Simulation summary

When Au2MgSiS4 (Pmn21) is calculated with HSE06 (remark: doubtful: it includes the strain energy of another functional's geometry), the formation enthalpy is -0.61 eV/atom. When ZnGa2Se2Te2 (P1) is calculated with PET-MAD-S 1.6+D3(BJ) (machine-learned potential), the formation enthalpy is -0.61 eV/atom.